Calculated properties

triclinic AuInTe2 (P1) by PET-OMAD-S (machine-learned potential) => energy of formation -0.12 eV/atom
orthorhombic Al3NP2 (Imm2), at a pressure of 20 GPa by hybrid DFT (HSE06) => longest distance from N to its first shell of neighbours 1.919 Å, change in volume -12.55 %
rhombohedral NaAlSn2O6 (R3) by DFT (PBEsol) => elastic Debye temperature 569.0 K
monoclinic Rb2HOBr (P21/m), -0.5% strain applied along the [001] axis by DFT (PBEsol) => volume 25.5 Å³/atom